With r²SCAN+rVV10, we obtain for C2H9GeNO in Pnma an electron effective mass for density of states calculations of 1.4 m0, a CB effective density of states at room temperature of 3.9e+19 cm^-3, an energy separation to the next conduction band of 0.39 eV, a hole mass of 2.4 m0, a DOS effective mass m*_DOS (holes) of 4.8 m0 and a N_V (300 K) of 2.6e+20 cm^-3. Calculations on KCdAsO4 in R-3 with r²SCAN yield an electron effective mass for density of states calculations of 0.47 m0, a CB effective density of states at room temperature of 8.1e+18 cm^-3, an energy separation to the next conduction band of 2.11 eV, a hole mass of 10 m0, a DOS effective mass m*_DOS (holes) of 13 m0 and a N_V (300 K) of 1.2e+21 cm^-3. With r²SCAN, we obtain for SrAuScSe3 in Cmcm an electron effective mass for density of states calculations of 1.3 m0, a CB effective density of states at room temperature of 3.7e+19 cm^-3, an energy separation to the next conduction band of 0.00 eV, a hole mass of 0.69 m0, a DOS effective mass m*_DOS (holes) of 0.98 m0 and a N_V (300 K) of 2.4e+19 cm^-3. With r²SCAN, we obtain for monoclinic Y2CrN4 in #11 an electron effective mass for density of states calculations of 2.4 m0, a CB effective density of states at room temperature of 9.1e+19 cm^-3, an energy separation to the next conduction band of 0.42 eV, a hole mass of 1.6 m0, a DOS effective mass m*_DOS (holes) of 2.9 m0 and a N_V (300 K) of 1.3e+20 cm^-3.